- perovskite-phase CaTiO₃, (110) film clamped to the lattice of SrRuO3, space group Pna21, pseudocubic axes a ≤ b, single domain at 0 K and fixed strain: GGA-PBEsol (remark: the same calculation in r2SCAN+rVV10 missed its lab check; the cell is polar, so this may be a frozen ferroelectric's response; r2SCAN+rVV10 overestimates undoped CaTiO3's permittivity) cross-plane relative permittivity ε_r from the D–E chord between ±1 MV/cm 177, induced polarization along the film normal at E = 1 MV/cm 15.60 μC/cm², energy-storage density W at 1 MV/cm normal to the film 7.25 J/cm³